| Crystal | Space group | System | Theory | Remark | Result |
|---|---|---|---|---|---|
| amorphous SiO2 with 4.1 OH groups/nm² | - | C atom (in C7H6O; bonded to H, O and C, and to O of the surface) of reacted benzaldehyde (inserted into a surface Si-O bond), at a coverage of 0.69/nm² | HSE06 ΔSCF on r²SCAN+rVV10 geometries | not checked against measurements; one small patch, and a learned potential made the glass; the surface is metastable, as it has a lower form; other products may be lower | core-level C 1s binding-energy shift (relative to C bonded to H, O and C in gaseous benzaldehyde) 0.95 eV |
| Ru(0001)-(2×2) with 0.25 ML of O in hcp sites | - | C atom (in C4H10Ga; bonded to 3 H and C; one of 2 alike) of reacted GaEt3 (split into C4H10Ga (on Ru) and C2H5 (on Ru)), at a coverage of 0.99/nm² | RPBE ΔSCF on r²SCAN+rVV10 geometries | not checked against measurements; other products may be lower | core-level C 1s binding-energy shift (relative to C bonded to 3 H and C in gaseous GaEt3, after adding the adsorbate-free surface's work function) -1.14 eV |
| surface-hydroxylated (0001) α-Al2O3 (areal density of bridging OH = 15.3 nm⁻²) | - | C atom (bonded to 3 H and Ga; one of 3 alike) of intact adsorbed GaMe3, at a coverage of 0.73/nm² | HSE06 ΔSCF on r²SCAN+rVV10 geometries | not checked against measurements | core-level C 1s binding-energy shift (relative to C bonded to 3 H and Ga in gaseous GaMe3) -1.59 eV |
| bare Pnma-NiSi(010) (shortest cell edge along b) | - | C atom (bonded to H and 2 C) of intact adsorbed benzene, at a coverage of 0.89/nm² | PBEsol ΔSCF on r²SCAN+rVV10 geometries | not checked against measurements; the thin slab distorts; the surface is metastable, as it has a lower form | core-level C 1s binding-energy shift (relative to C bonded to H and 2 C in gaseous C6H6, after adding the adsorbate-free surface's work function) -1.51 eV |
| bare RuAl(110) | - | C atom (bonded to 3 H and N; one of 2 alike) of intact adsorbed SiH3(NMe2), coverage 1.00 per nm² | r²SCAN ΔSCF on r²SCAN+rVV10 geometries | not checked against measurements; at best metastable, as a reacted form is lower | core-level C 1s binding-energy shift (relative to C bonded to 3 H and N in gaseous SiH3(NMe2), after adding the adsorbate-free surface's work function) -1.00 eV; initial-state part of the C 1s shift (relative to C bonded to 3 H and N in gaseous SiH3(NMe2), after adding the adsorbate-free surface's work function) 1.23 eV; final-state (screening) part of the C 1s shift (relative to C bonded to 3 H and N in gaseous SiH3(NMe2), after adding the adsorbate-free surface's work function) -2.23 eV |
| (0001)-oriented β-Si3N4 with surface concentrations of 6.0 × 10¹⁴ NH2/cm² and 6.0 × 10¹⁴ NH/cm² | - | C atom (in C2H5Zn; bonded to 2 H, C and Zn) of the adsorbed product of the step N-H* + ZnEt2 → N-ZnEt* + C2H6, at a coverage of 0.67/nm² | r²SCAN ΔSCF on r²SCAN+rVV10 geometries | not checked against measurements; the product may have lower forms | core-level C 1s binding-energy shift (relative to C bonded to 2 H, C and Zn in gaseous ZnEt2) -2.00 eV; initial-state part of the C 1s shift (relative to C bonded to 2 H, C and Zn in gaseous ZnEt2) -0.88 eV; final-state (screening) part of the C 1s shift (relative to C bonded to 2 H, C and Zn in gaseous ZnEt2) -1.12 eV |
| SiO2/4H-SiC(11-20) stack | - | C atom (bonded to 1 F at 1.42 Å and 3 Si at 1.85 to 1.89 Å; bonded to the added F; 0.8 Å into the 4H-SiC from the interface) at a C dangling bond (backed by three Si) with added F (charge 0; 0.2 Å into the 4H-SiC from the interface) in a stack | r²SCAN ΔSCF on HSE06 geometries | atoms' shifts narrowly missed their lab check; one small model of the interface | core-level C 1s binding-energy shift (relative to the mean line inside the 4H-SiC without the defect) 1.83 eV |
| carbon | Fd-3m, cubic | gallium at a substitutional site, charge -1, atom: C with 3 C at 1.50 Å and 1 Ga at 1.78 Å, 1.8 Å from the defect | PBEsol ΔSCF on r²SCAN geometries | such values missed their lab check | core-level C 1s binding-energy shift (relative to the perfect crystal) -2.69 eV |
| pristine (001) facet of C54-type TiSi2 | - | C atom (bonded to H and 2 C; one of 2 alike) of intact adsorbed MgCp2, at a coverage of 0.64/nm² | PBEsol ΔSCF on r²SCAN+rVV10 geometries | not checked against measurements; the thin slab distorts; the surface is metastable, as it has a lower form; partly dissociated, with a bond stretched by over 18% | core-level C 1s binding-energy shift (relative to C bonded to H, 2 C and Mg in gaseous MgCp2, after adding the adsorbate-free surface's work function) -1.92 eV |
| uncovered (100) face of Si0.5Ge0.5, reconstructed into asymmetric dimers with primitive (2×2) periodicity | - | C atom (bonded to 3 F and C; one of 2 alike) of intact adsorbed hexafluoroacetylacetone (enol), at a coverage of 0.82/nm² | PBEsol ΔSCF on r²SCAN+rVV10 geometries | not checked against measurements; one random arrangement of the alloy; less sure, as electrons probably drifted into a level that the hole pulls down | core-level C 1s binding-energy shift (relative to C bonded to 3 F and C in gaseous Hhfac, 1.34, 1.34, 1.34 and 1.52 Å from its heavy neighbours) -2.33 eV |
| Si(100)-(2×1) with one OH and one H coadsorbed on each dimer in a non-alternating arrangement along the row | - | C atom (in C4H8O; bonded to H, O and C, and to Si of the surface) of reacted butanal (inserted into a surface Si-Si bond), at a coverage of 0.85/nm² | r²SCAN ΔSCF on r²SCAN+rVV10 geometries | not checked against measurements; other products may be lower | core-level C 1s binding-energy shift (relative to C bonded to H, O and C in gaseous butanal) -3.66 eV; initial-state part of the C 1s shift (relative to C bonded to H, O and C in gaseous butanal) -0.81 eV; final-state (screening) part of the C 1s shift (relative to C bonded to H, O and C in gaseous butanal) -2.85 eV |
| H-terminated Ge(100)-(2×1) (one H per dimer atom) | - | C atom (in C3H9Si; bonded to 3 H and Si; one of 3 alike) of the adsorbed product of the step Ge-H* + SiMe3(NMe2) → Ge-SiMe3* + HNMe2, at a coverage of 0.78/nm² | PBEsol ΔSCF on r²SCAN+rVV10 geometries | not checked against measurements; the product may have lower forms | core-level C 1s binding-energy shift (relative to C bonded to 3 H and Si in gaseous SiMe3(NMe2)) -0.94 eV |
| adsorbate-free Cu(111) | - | C atom (in C5H5; bonded to H and 2 C, and to Cu of the surface; one of 4 alike) of reacted MgCp2 (split into C5H5Mg (on Cu) and C5H5 (on Cu)), at a coverage of 1.14/nm² | PBEsol ΔSCF on r²SCAN+rVV10 geometries | not checked against measurements; other products may be lower | core-level C 1s binding-energy shift (relative to C bonded to H, 2 C and Mg in gaseous MgCp2, after adding the adsorbate-free surface's work function) -1.01 eV |
| Ir(111)-(2×2) with 0.25 ML of O in fcc sites | - | C atom (bonded to H and 2 C, and to Ir of the surface; one of 4 alike) of intact adsorbed aniline, at a coverage of 0.98/nm² | r²SCAN ΔSCF on r²SCAN+rVV10 geometries | not checked against measurements; a bond of the surface opens | core-level C 1s binding-energy shift (relative to C bonded to H and 2 C in gaseous aniline, 1.39 and 1.40 Å from its heavy neighbours, after adding the adsorbate-free surface's work function) 0.16 eV; initial-state part of the C 1s shift (relative to C bonded to H and 2 C in gaseous aniline, 1.39 and 1.40 Å from its heavy neighbours, after adding the adsorbate-free surface's work function) 2.75 eV; final-state (screening) part of the C 1s shift (relative to C bonded to H and 2 C in gaseous aniline, 1.39 and 1.40 Å from its heavy neighbours, after adding the adsorbate-free surface's work function) -2.59 eV |
| AlN(10-10), with one NH2 on each top Al and one H on each top N | - | C atom (in C4H10Al; bonded to 3 H and C; one of 2 alike) of the adsorbed product of the step N-H* + AlEt3 → N-AlEt2* + C2H6, coverage 1.08 per nm² | HSE06 ΔSCF on r²SCAN+rVV10 geometries | not checked against measurements; the product may have lower forms | core-level C 1s binding-energy shift (relative to C bonded to 3 H and C in gaseous AlEt3) -1.39 eV |
| bare Mo(110) | - | C atom (in C2H5; bonded to 2 H and C, and to 3 Mo of the surface) of reacted GaEt3 (split into C4H10Ga (on Mo) and C2H5 (on Mo)), coverage 0.89 per nm² | RPBE ΔSCF on r²SCAN+rVV10 geometries | not checked against measurements; other products may be lower | core-level C 1s binding-energy shift (relative to C bonded to 2 H, C and Ga in gaseous GaEt3, after adding the adsorbate-free surface's work function) -0.36 eV |